Simulation summary

- one adsorbed V atom on an Fe(100) substrate: transition-state theory on RPBE (remark: the same calculation in r2SCAN+rVV10 missed its lab check on barriers; a lower route may have been missed; functionals disagree on its spin) adatom hop rate per path along the easy diffusion direction at 25 °C 1e+06 s⁻¹, adatom hop rate per path along the easy diffusion direction at 100 °C 2e+07 s⁻¹, adatom hop rate per path along the easy diffusion direction at 250 °C 5.9e+08 s⁻¹, adatom hop rate per path along the easy diffusion direction at 400 °C 3.9e+09 s⁻¹
- one adsorbed Ir atom on a (111)-oriented Al substrate compressed by 3% along both in-plane directions: transition-state theory on r²SCAN+rVV10 (remark: not checked against measurements; the prefactor is assumed, and may be tenfold off) adatom hop rate per path along the easy diffusion direction at 25 °C 3e+08 s⁻¹, adatom hop rate per path along the easy diffusion direction at 100 °C 2.8e+09 s⁻¹, adatom hop rate per path along the easy diffusion direction at 250 °C 3.8e+10 s⁻¹, adatom hop rate per path along the easy diffusion direction at 400 °C 1.7e+11 s⁻¹
- isolated aluminum adatom on the (111) surface of gold subjected to 3% tensile biaxial strain: transition-state theory on r²SCAN+rVV10 (remark: not checked against measurements; the adatom is metastable, as it's lower once it enters or rearranges the surface; only a scale, as the barrier is under 3 kT) adatom hop rate per path along the easy diffusion direction at 400 °C 5.2e+11 s⁻¹
- isolated aluminum adatom on the (111) surface of rhodium subjected to 1.5% tensile biaxial strain: transition-state theory on PBEsol (remark: not checked against measurements) adatom hop rate per path along the easy diffusion direction at 25 °C 6.1e+08 s⁻¹, adatom hop rate per path along the easy diffusion direction at 100 °C 3.6e+09 s⁻¹, adatom hop rate per path along the easy diffusion direction at 250 °C 2.8e+10 s⁻¹, adatom hop rate per path along the easy diffusion direction at 400 °C 8.5e+10 s⁻¹